Simulation summary

r2SCAN gives monoclinic (P21/c) ZrO2 with Sn on 6.25% of the cation sites (clamped to the polar phase's (001) plane at +2% biaxial strain, in its own lowest orientation, one quasi-random Zr30Sn2O64 cell) (remark: not checked against measurements) an energy relative to the polar orthorhombic Pca2_1 film of -73.3 meV per formula unit.
PBEsol predicts that polar orthorhombic (Pca21) ZrO$_2$ with N on 3.12% of the anion sites and compensating vacancies on 1.56% of the O sites (clamped to the polar phase's (001) plane at 0% biaxial strain, in its own lowest orientation, Zr32O61N2 cell) (remark: not checked against measurements) has an energy relative to the polar orthorhombic Pca2_1 film of 0.0 meV per formula unit.
LDA gives antipolar orthorhombic (Pbca) Hf$_{0.5}$Zr$_{0.5}$O$_2$ doped with 12.5 cat.% Ga, charge-compensated by oxygen vacancies on 3.12% of the O sites (clamped to the polar phase's (001) plane at +2% biaxial strain, in its own lowest orientation, one quasi-random Hf14Zr14Ga4O62 cell) (remark: not checked against measurements; the polar phase is strongly distorted) an energy relative to the polar orthorhombic Pca2_1 film of 22.6 meV per formula unit.
HSE06 on r2SCAN+rVV10 geometries predicts that ZrO$_2$ in the antipolar Pbca structure with a cation-site Ce doping level of 6.25% (clamped to the polar phase's (001) plane at +3% biaxial strain, in its own lowest orientation, one quasi-random Zr30Ce2O64 cell) (remark: not checked against measurements) has an energy relative to the polar orthorhombic Pca2_1 film of -1.1 meV per formula unit.
PBEsol predicts that P21/c Hf$_{0.5}$Zr$_{0.5}$O$_2$ with 3.12% of the cations replaced by Sr, charge-balanced by O vacancies at 1.56% site concentration (clamped to the polar phase's (001) plane at +2% biaxial strain, in its own lowest orientation, one quasi-random Zr16Hf15SrO63 cell) (remark: not checked against measurements) has an energy relative to the polar orthorhombic Pca2_1 film of -71.1 meV per formula unit.
r2SCAN predicts that polar orthorhombic (Pca21) Hf0.5Zr0.5O2 with Ti on 12.5% of the cation sites (clamped to the polar phase's (111) plane at -2% biaxial strain, in its own lowest orientation, one quasi-random Hf14Zr14Ti4O64 cell) (remark: not checked against measurements) has an energy relative to the polar orthorhombic Pca2_1 film of -0.4 meV per formula unit.
LDA predicts that monoclinic ZrO$_2$ (P21/c) (clamped to the polar phase's (011) plane at +2% biaxial strain, in its own lowest orientation) (remark: not checked against measurements) has an energy relative to the polar orthorhombic Pca2_1 film of 13.6 meV per formula unit.
LDA gives polar orthorhombic (Pca21) ZrO2 with Ga on 6.25% of the cation sites and compensating vacancies on 1.56% of the O sites (clamped to the polar phase's (111) plane at +1% biaxial strain, in its own lowest orientation, one quasi-random Zr30Ga2O63 cell) (remark: not checked against measurements) an energy relative to the polar orthorhombic Pca2_1 film of 0.0 meV per formula unit.
HSE06 on r2SCAN+rVV10 geometries predicts that t-phase HfO$_2$ (P42/nmc) with 6.25% Y (cation-site basis) and 1.56% compensating O vacancies (O-site basis) (clamped to the polar phase's (111) plane at +2% biaxial strain, in its own lowest orientation, one quasi-random Hf30Y2O63 cell) (remark: the same calculation in r2SCAN+rVV10 missed its lab check; the tetragonal cell is distorted, and is tetragonal only on average) has an energy relative to the polar orthorhombic Pca2_1 film of 14.8 meV per formula unit.
HSE06 on r2SCAN+rVV10 geometries predicts that antipolar orthorhombic (Pbca) HfO2 with Sc on 6.25% of the cation sites and compensating vacancies on 1.56% of the O sites (clamped to the polar phase's (111) plane at -1% biaxial strain, in its own lowest orientation, one quasi-random Hf30Sc2O63 cell) (remark: not checked against measurements) has an energy relative to the polar orthorhombic Pca2_1 film of -15.5 meV per formula unit.
PBEsol gives La-doped polar orthorhombic HfO$_2$ (Pca2₁) with La on 6.25% of cation sites and charge-compensating vacancies on 1.56% of O sites (clamped to the polar phase's (111) plane at 0% biaxial strain, in its own lowest orientation, one quasi-random Hf30La2O63 cell) (remark: not checked against measurements) an energy relative to the polar orthorhombic Pca2_1 film of 0.0 meV per formula unit.
r2SCAN predicts that antipolar orthorhombic (Pbca) ZrO$_2$ doped with 6.25 cat.% La, charge-compensated by oxygen vacancies on 1.56% of the O sites (clamped to the polar phase's (001) plane at -3% biaxial strain, in its own lowest orientation, one quasi-random Zr30La2O63 cell) (remark: not checked against measurements) has an energy relative to the polar orthorhombic Pca2_1 film of -65.6 meV per formula unit.
LDA predicts that t-phase ZrO$_2$ (P42/nmc) with 6.25% In (cation-site basis) and 1.56% compensating O vacancies (O-site basis) (clamped to the polar phase's (111) plane at -2% biaxial strain, in its own lowest orientation, one quasi-random Zr30In2O63 cell) (remark: the same calculation in r2SCAN+rVV10 missed its lab check) has an energy relative to the polar orthorhombic Pca2_1 film of -24.0 meV per formula unit.
r2SCAN predicts that Sr-doped polar orthorhombic HfO$_2$ (Pca2₁) with Sr on 6.25% of cation sites and charge-compensating vacancies on 3.12% of O sites (clamped to the polar phase's (111) plane at -2% biaxial strain, in its own lowest orientation, one quasi-random Hf30Sr2O62 cell) (remark: not checked against measurements) has an energy relative to the polar orthorhombic Pca2_1 film of 0.0 meV per formula unit.
r2SCAN+rVV10 gives antipolar orthorhombic Pbca Hf$_{0.5}$Zr$_{0.5}$O$_2$ (clamped to the polar phase's (011) plane at -1% biaxial strain, in its own lowest orientation, one quasi-random Hf16Zr16O64 cell) (remark: not checked against measurements) an energy relative to the polar orthorhombic Pca2_1 film of -19.2 meV per formula unit.
PBEsol predicts that HfO$_2$ in the antipolar Pbca structure with a cation-site Sn doping level of 6.25% (clamped to the polar phase's (111) plane at 0% biaxial strain, in its own lowest orientation, one quasi-random Hf30Sn2O64 cell) (remark: not checked against measurements) has an energy relative to the polar orthorhombic Pca2_1 film of -14.6 meV per formula unit.
HSE06 on r2SCAN+rVV10 geometries gives polar orthorhombic (Pca21) ZrO2 with La on 12.5% of the cation sites and compensating vacancies on 3.12% of the O sites (clamped to the polar phase's (001) plane at +2% biaxial strain, in its own lowest orientation, one quasi-random Zr28La4O62 cell) (remark: not checked against measurements; the polar phase is strongly distorted; the best-oriented polar phase is strongly distorted) an energy relative to the polar orthorhombic Pca2_1 film of -16.7 meV per formula unit.
HSE06 on r2SCAN+rVV10 geometries gives non-polar orthorhombic (Pbcn) HfO$_2$ with uncompensated vacancies on 1.56% of the O sites (clamped to the polar phase's (001) plane at 0% biaxial strain, in its own lowest orientation, Hf32O63 cell) (remark: not checked against measurements) an energy relative to the polar orthorhombic Pca2_1 film of 24.6 meV per formula unit.
HSE06 on r2SCAN+rVV10 geometries predicts that the polar Pca2₁ phase of ZrO$_2$ with 12.5 cat.% Ti (clamped to the polar phase's (001) plane at 0% biaxial strain, in its own lowest orientation, one quasi-random Zr28Ti4O64 cell) (remark: not checked against measurements) has an energy relative to the polar orthorhombic Pca2_1 film of 0.0 meV per formula unit.
r2SCAN predicts that ZrO$_2$ + 6.25 at.% La + 6.25 at.% Ta (cation basis), orthorhombic Pbca, antipolar (clamped to the polar phase's (001) plane at 0% biaxial strain, in its own lowest orientation, one quasi-random Zr28La2Ta2O64 cell) (remark: not checked against measurements) has an energy relative to the polar orthorhombic Pca2_1 film of -8.0 meV per formula unit.
r2SCAN+rVV10 gives tetragonal P42/nmc HfO$_2$ with Ti substituting 6.25% of the cations (clamped to the polar phase's (111) plane at -2% biaxial strain, in its own lowest orientation, one quasi-random Hf30Ti2O64 cell) (remark: this method missed its lab check; the tetragonal cell is distorted, and is tetragonal only on average) an energy relative to the polar orthorhombic Pca2_1 film of 24.1 meV per formula unit.
r2SCAN+rVV10 predicts that antipolar orthorhombic (Pbca) Hf0.5Zr0.5O2 with Al on 6.25% of the cation sites and compensating vacancies on 1.56% of the O sites (clamped to the polar phase's (001) plane at +1% biaxial strain, in its own lowest orientation, one quasi-random Hf15Zr15Al2O63 cell) (remark: not checked against measurements) has an energy relative to the polar orthorhombic Pca2_1 film of -0.8 meV per formula unit.